| Crystal | Space group | Case | Theory | Result |
|---|---|---|---|---|
| Cr₃RhN | No. 221 | (110) face, a half-occupied layer of Cr termination above CrRhN | r²SCAN | electron work function 3.8 eV |
| Li3NbO4 | P2/c | Li on Nb's site | r2SCAN with HSE06 band edges | transition level (3−/4−) above E_v 3.07 eV; transition level (3−/4−) below E_c 2.41 eV |